As2 Ba1 Cu2 (space group P4/nmm) | r2SCAN meta-GGA (remark: doubtful) | density of states within about 0.2 eV of the Fermi energy: 0.387 states/eV per atom
C18 F12 (space group C2/c) | GW (G0W0 from r²SCAN) | calculated band gap: 4.6 eV
PdCuAsO (space group P4/nmm) | r2SCAN meta-GGA (remark: doubtful) | formation energy: -0.4 eV atom⁻¹
Ba3 Bi2 P4 (space group C2/c) | r2SCAN meta-GGA | harmonic average of the effective mass of holes over crystal directions: 0.546 mₑ
Ge2 Hf1 Si1 (space group Amm2) | r2SCAN meta-GGA | formation energy: 0.3 eV atom⁻¹
C14 Laves phase TaCo2, +4.5% uniaxial strain along [11-20] | DFT (PBEsol) | density of states within about 0.4 eV of the Fermi energy: 1.463 states/eV per atom | E(ε) − E(0): 25.30 meV per atom | axial stress under uniaxial loading (tensile positive): 14.45 GPa
Y3C2 (space group R-3m), at 5 GPa | SG4 | V/N: 19 Å³/atom
Ag1 S3 Sn1 Tl1 (space group Cmcm), +1.6% biaxial strain in the (001) plane | HSE06 hybrid DFT | strong-absorption onset (α = 10 μm⁻¹): 2.075 eV | reflectance at 589 nm: 33.94 % | refractive index n (λ = 589 nm): 3.716 | refractive index n (λ = 193 nm): 1.495 | optical extinction coefficient at a wavelength of 193 nm: 1.884